[TASK] As vacancy close to the interface between Al2O3 and the cation-terminated (001) surface of In0.5Ga0.5As, 7.9 Å into the In0.5Ga0.5As from interface 1, the upper cation-terminated (001) face of In0.5Ga0.5As against Al2O3, site bonded to 2 Ga + 2 In (remark: one site in one model; one charge is only metastable; the defect moves or rebonds away from this site; not converged with the cell's size; the same calculation in HSE06 missed its lab check): transition level above valence band of In0.5Ga0.5As (-1/-3) = 0.98 eV, transition level above valence band of In0.5Ga0.5As (-2/-3) = 0.90 eV